| Crystal | Case | Functional | Remark | Result |
|---|---|---|---|---|
| amorphous form of ZrF4 | ligand transfer F* + Si(CH3)4 → CH3* + SiF(CH3)3, which hands CH3 to a top Zr atom (originally bonded to 6 F), 1.39 nm² surface cell | transition-state theory on HSE06-D3(BJ)//r2SCAN+rVV10 | r2SCAN+rVV10 missed its lab check on barriers; one site of one small amorphous model | log10 of the rate constant (s⁻¹) from the adsorbed state at 150 °C -8.7; log10 of the rate constant (s⁻¹) from the adsorbed state at 250 °C -4.8; log10 of the rate constant (s⁻¹) from the adsorbed state at 350 °C -2.2 |
| α-cristobalite SiO2(101) with a single-silanol density of 4.9 nm⁻² | reaction B-O-H* + TiCl4 → B-O-TiCl3* + HCl (next cycle's ligand exchange; following O-H* + BCl3 → O-BCl2* + HCl and then O-BCl2* + H2O → O-BCl(OH)* + HCl and then O-BCl(OH)* + H2O → O-B(OH)2* + HCl; the grafted B is bonded to one O of the surface), 1.63 nm² supercell | transition-state theory on r2SCAN+rVV10 | this method missed its lab check on barriers | log10 of the rate constant (s⁻¹) for reaction from the adsorbed state at 300 °C 6.9; log10 of the rate constant (s⁻¹) for reaction from the adsorbed state at 400 °C 7.8 |
| InAs(110) surface, no adsorbates or surface termination groups | reaction WF6 → WF5* + F* (dissociative adsorption), 1.57 nm² surface cell | transition-state theory on rev-vdW-DF2//r2SCAN+rVV10 | r2SCAN+rVV10 missed its lab check on barriers | log10 of the rate constant in s⁻¹ from the adsorbed state at 300 °C 4.9; log10 of the rate constant in s⁻¹ from the adsorbed state at 400 °C 6.1 |
| Si(110), with one H on each top Si atom | reaction Si-H* + InMe3 → Si-InMe2* + CH4 (ligand exchange on a hydrogen-ended surface), 1.25 nm² cell | transition-state theory on HSE06-D3(BJ)//r2SCAN+rVV10 | not checked against measurements | log10 of the rate constant (s⁻¹) for reaction from the adsorbed state at 300 °C 1.4; log10 of the rate constant (s⁻¹) for reaction from the adsorbed state at 400 °C 3.0 |
| hydroxylated α-Al2O3 (0001) with a bridging OH density of 15.3 nm⁻² | reaction O-H* + NbF5 → O-NbF4* + HF (first ligand exchange), 1.37 nm² supercell | transition-state theory on HSE06-D3(BJ)//r2SCAN+rVV10 | r2SCAN+rVV10 missed its lab check on barriers; other bonds change too | log10 of the rate constant (s⁻¹) for reaction from the adsorbed state at 100 °C 2.4; log10 of the rate constant (s⁻¹) for reaction from the adsorbed state at 200 °C 4.4; log10 of the rate constant (s⁻¹) for reaction from the adsorbed state at 300 °C 5.6; log10 of the rate constant (s⁻¹) for reaction from the adsorbed state at 400 °C 6.5 |
| GaN(0001) with a 3:1 OH:H2O termination of the top-layer Ga atoms | reaction O-H* + WF6 → O-WF5* + HF (first ligand exchange), 1.05 nm² surface cell | transition-state theory on rev-vdW-DF2//r2SCAN+rVV10 | r2SCAN+rVV10 missed its lab check on barriers; a higher saddle may lie on the way; other bonds change too; the polar slab has an unscreened field | log10 of the rate constant in s⁻¹ from the adsorbed state at 400 °C 6.9 |
| clean In2O3(111), bixbyite (D5_3) structure | ligand transfer O* + POCl3 → O-POCl2* + Cl*, which hands Cl to a top In atom (originally bonded to 5 O), 1.78 nm² surface cell | transition-state theory on r2SCAN+rVV10 | not checked against measurements; the ligand ends on another atom | log10 of the rate constant for crossing the barrier from the initial state, in s⁻¹, at 150 °C 8.6; log10 of the rate constant for crossing the barrier from the initial state, in s⁻¹, at 250 °C 9.3; log10 of the rate constant for crossing the barrier from the initial state, in s⁻¹, at 350 °C 9.8 |
| hydroxylated rutile SnO2(110), with 4.7 terminal OH and 4.7 bridging OH per nm² | reaction O-Sn(OMe)3* + H2O → O-Sn(OH)(OMe)2* + MeOH (co-reactant's ligand exchange; following O-H* + Sn(OMe)4 → O-Sn(OMe)3* + MeOH; the grafted Sn is bonded to one O and one OH of the surface), 1.29 nm² supercell | transition-state theory on r2SCAN+rVV10 | this method missed its lab check on barriers; a barrierless path may exist; a lower path may exist; sensitive to the slab's thickness; the products lie above the transition state; the starting surface has a lower form | log10 of the rate constant (s⁻¹) for reaction from the adsorbed state at 100 °C 9.6; log10 of the rate constant (s⁻¹) for reaction from the adsorbed state at 200 °C 10.4; log10 of the rate constant (s⁻¹) for reaction from the adsorbed state at 300 °C 10.9; log10 of the rate constant (s⁻¹) for reaction from the adsorbed state at 400 °C 11.2 |
| AlN(0001) surface with spectator H adatoms away from the reaction site | reaction C2H5* → H* + C2H4(g) (β-hydride elimination; the group's β H atom goes to a surface Al atom that is two bonds from its site) at two neighbouring top atoms (Al-C2H5 and Al-H), H adatoms at 0.75 per surface atom, 1.00 nm² cell | transition-state theory on HSE06-D3(BJ)//r2SCAN+rVV10 | not checked against measurements; the products lie above the transition state | lg(k/s⁻¹) at 1100 °C 10.1; lg(k/s⁻¹) at 1350 °C 10.6; lg(k/s⁻¹) at 1600 °C 11.0 |
| otherwise H-covered Ge(001)-2×1 | reaction AsH2C(CH3)3(g) → AsHC(CH3)3* + H* (dissociative adsorption; AsHC(CH3)3 goes to the Ge atom and H to the Sn atom) at the two atoms of one dimer (bare Ge and bare Sn), 2.56 nm² cell | transition-state theory on HSE06-D3(BJ)//r2SCAN+rVV10 | r2SCAN+rVV10 missed its lab check on barriers | log10 of the rate constant in s⁻¹ from the adsorbed state at 300 °C 5.0; log10 of the rate constant in s⁻¹ from the adsorbed state at 400 °C 6.1; log10 of the rate constant in s⁻¹ from the adsorbed state at 500 °C 7.0 |
| hydroxylated monoclinic HfO2(-111), with 2.3 terminal OH and 2.3 bridging OH per nm² | reaction O-H* + WF6 → O-WF5* + HF (first ligand exchange), 1.31 nm² cell | transition-state theory on HSE06-D3(BJ)//r2SCAN+rVV10 | r2SCAN+rVV10 missed its lab check on barriers; other bonds change too | log10 of the rate constant in s⁻¹ from the adsorbed state at 100 °C 2.2; log10 of the rate constant in s⁻¹ from the adsorbed state at 200 °C 4.5; log10 of the rate constant in s⁻¹ from the adsorbed state at 300 °C 6.1; log10 of the rate constant in s⁻¹ from the adsorbed state at 400 °C 7.2 |
| amorphous InGaZnO4 with a surface OH density of 6.9 nm⁻² | reaction O-H* + InEt3 → O-InEt2* + C2H6 (first ligand exchange), 1.16 nm² supercell | transition-state theory on r2SCAN+rVV10 | this method missed its lab check on barriers; one patch of a glass that a learned potential made | log10 of the rate constant (s⁻¹) for reaction from the adsorbed state at 100 °C 8.6; log10 of the rate constant (s⁻¹) for reaction from the adsorbed state at 200 °C 9.4; log10 of the rate constant (s⁻¹) for reaction from the adsorbed state at 300 °C 9.9; log10 of the rate constant (s⁻¹) for reaction from the adsorbed state at 400 °C 10.3 |
| Si0.5Ge0.5(100)-(2×1), with one Cl on each dimer atom | etch step (*Si)SiCl3 + Cl(g) → *Si• + SiCl4(g) (Cl• breaking the last Si-Si back bond; once the site has reacted with 2 Cl2), at a site where one Si atom starts bonded to Cl at 2.05, Cl at 2.06, Cl at 2.06, Si at 2.46 Å, 1.22 nm² cell | transition-state theory on HSE06-D3(BJ)//r2SCAN+rVV10 | this method missed its lab check on barriers; includes the strain of a crowded layer; one random arrangement of the alloy; semilocal DFT tends to lower or remove radicals' barriers | log10 of the rate constant (s⁻¹) from the adsorbed state at 25 °C 3.1; log10 of the rate constant (s⁻¹) from the adsorbed state at 250 °C 7.0; log10 of the rate constant (s⁻¹) from the adsorbed state at 600 °C 9.1 |
| Ge(100)-(2×1):H, one H per surface dimer atom | reaction Ge-H* + Zr(NMe2)4 → Ge-NMe2* + ZrH(NMe2)3 (ligand's swap with surface hydrogen), 1.28 nm² surface cell | transition-state theory on rev-vdW-DF2//r2SCAN+rVV10 | not checked against measurements; the products lie above the transition state | log10 of the rate constant in s⁻¹ from the adsorbed state at 100 °C 3.0; log10 of the rate constant in s⁻¹ from the adsorbed state at 200 °C 4.8; log10 of the rate constant in s⁻¹ from the adsorbed state at 300 °C 6.0; log10 of the rate constant in s⁻¹ from the adsorbed state at 400 °C 6.8 |
| (11-20)-oriented 4H-SiC with an otherwise H-saturated surface | reaction F* + H* → HF(g) (recombinative desorption) at two bonded surface atoms (Si-F and C-H), 1.07 nm² supercell | transition-state theory on HSE06-D3(BJ)//r2SCAN+rVV10 with a ωB97M-V cluster correction | r2SCAN+rVV10 missed its lab check on barriers; the products lie above the transition state | log₁₀[k(1100 °C)/s⁻¹] for the barrier-crossing step -0.5; log₁₀[k(1350 °C)/s⁻¹] for the barrier-crossing step 1.7; log₁₀[k(1600 °C)/s⁻¹] for the barrier-crossing step 3.4 |
| otherwise clean InP(111)A 2×2 surface | reaction CH3* + H* → CH4(g) (recombinative desorption) at two bonded surface atoms (In-CH3 and P-H), 1.80 nm² surface cell | transition-state theory on HSE06-D3(BJ)//r2SCAN+rVV10 | r2SCAN+rVV10 missed its lab check on barriers; a higher saddle may lie on the way | lg(k/s⁻¹) at 400 °C 0.3; lg(k/s⁻¹) at 550 °C 2.7; lg(k/s⁻¹) at 700 °C 4.3 |
| (0001) surface of β-Si3N4 covered with NH2 (6.0 nm⁻²) and NH (6.0 nm⁻²) | reaction N-GaMe2* + NH3 + NH3 → N-GaMe(NH2)* + CH4 + NH3 (co-reactant's ligand exchange; following N-H* + GaMe3 → N-GaMe2* + CH4; the grafted Ga is bonded to one N and one NH2 of the surface), 1.50 nm² supercell | transition-state theory on r2SCAN+rVV10 | this method missed its lab check on barriers | log10 of the rate constant (s⁻¹) for reaction from the adsorbed state at 100 °C -10.7; log10 of the rate constant (s⁻¹) for reaction from the adsorbed state at 200 °C -6.1; log10 of the rate constant (s⁻¹) for reaction from the adsorbed state at 300 °C -3.2; log10 of the rate constant (s⁻¹) for reaction from the adsorbed state at 400 °C -1.1 |
| GaAs(110) whose top Ga and As atoms carry one OH and one H respectively | etch step *Ga + *OH + HF(g) + NH3(g) → *Ga-F + H2O(g) + NH3(g) (HF turning OH into H2O, with NH3 as the proton's relay), 1.35 nm² surface cell | transition-state theory on rev-vdW-DF2//r2SCAN+rVV10 | not checked against measurements; a lower path may exist; the products lie above the transition state; the surface is metastable, as it has a lower form | log10 of the rate constant (s⁻¹) from the adsorbed state at 25 °C 8.2; log10 of the rate constant (s⁻¹) from the adsorbed state at 250 °C 9.8; log10 of the rate constant (s⁻¹) from the adsorbed state at 600 °C 10.6 |
| otherwise adsorbate-free GaP(110) | reaction Cl* + H* → HCl(g) (recombinative desorption) at two top atoms that face each other across a trough (Ga-Cl and P-H), 1.25 nm² supercell | transition-state theory on RPBE//r2SCAN+rVV10 | r2SCAN+rVV10 missed its lab check on barriers; the saddle may be that of another motion | log₁₀[k(400 °C)/s⁻¹] for the barrier-crossing step 7.3; log₁₀[k(550 °C)/s⁻¹] for the barrier-crossing step 8.5; log₁₀[k(700 °C)/s⁻¹] for the barrier-crossing step 9.4 |
| bare TiN(100) | reaction TiCl4 → TiCl3* + Cl* (dissociative adsorption), 1.16 nm² cell | transition-state theory on RPBE//r2SCAN+rVV10 | r2SCAN+rVV10 missed its lab check on barriers; a structure isn't fully relaxed | log10 of the rate constant in s⁻¹ from the adsorbed state at 100 °C -1.8; log10 of the rate constant in s⁻¹ from the adsorbed state at 200 °C 1.4; log10 of the rate constant in s⁻¹ from the adsorbed state at 300 °C 3.5; log10 of the rate constant in s⁻¹ from the adsorbed state at 400 °C 5.0 |
| bare W(110) | reaction NH3 → NH2* + H* (dissociative adsorption), 1.13 nm² cell | transition-state theory on RPBE//r2SCAN+rVV10 | r2SCAN+rVV10 missed its lab check on barriers | log10 of the rate constant in s⁻¹ from the adsorbed state at 100 °C 0.8; log10 of the rate constant in s⁻¹ from the adsorbed state at 200 °C 3.1; log10 of the rate constant in s⁻¹ from the adsorbed state at 300 °C 4.7; log10 of the rate constant in s⁻¹ from the adsorbed state at 400 °C 5.8 |
| Ru(0001) + 4.0 I nm⁻² (terrace) | etch step *RuI + *I → RuI2(g) (the Ru is an adatom, and takes I from the terrace), 1.01 nm² surface cell | transition-state theory on rev-vdW-DF2//r2SCAN+rVV10 | not checked against measurements; its electronic state is in doubt; the products lie above the transition state | log10[k(25 °C)/s⁻¹] for crossing the barrier 8.3; log10[k(250 °C)/s⁻¹] for crossing the barrier 10.1; log10[k(600 °C)/s⁻¹] for crossing the barrier 11.0 |
| anatase TiO2(001) with a terminal hydroxyl coverage of 4.7 OH/nm² | reaction O-H* + TiCp(NMe2)3 → O-Ti(NMe2)3* + CpH (first ligand exchange), 1.28 nm² surface cell | transition-state theory on r2SCAN+rVV10 | this method missed its lab check on barriers; a barrierless path may exist; a lower path may exist; charge probably enters the slab's conduction band, so it's sensitive to the k-mesh and method | log10 of the rate constant in s⁻¹ from the adsorbed state at 100 °C 1.5; log10 of the rate constant in s⁻¹ from the adsorbed state at 200 °C 4.0; log10 of the rate constant in s⁻¹ from the adsorbed state at 300 °C 5.6; log10 of the rate constant in s⁻¹ from the adsorbed state at 400 °C 6.8 |
| hydroxylated monoclinic ZrO2(-111) with 4.5 bridging OH/nm² | reaction O-H* + ZrBr4 → O-ZrBr3* + HBr (first ligand exchange), 1.33 nm² surface cell | transition-state theory on HSE06-D3(BJ)//r2SCAN+rVV10 | r2SCAN+rVV10 missed its lab check on barriers; the products lie above the transition state; this method's largest rise lies between other states | log10 of the rate constant in s⁻¹ from the adsorbed state at 100 °C 2.4; log10 of the rate constant in s⁻¹ from the adsorbed state at 200 °C 4.4; log10 of the rate constant in s⁻¹ from the adsorbed state at 300 °C 5.8; log10 of the rate constant in s⁻¹ from the adsorbed state at 400 °C 6.7 |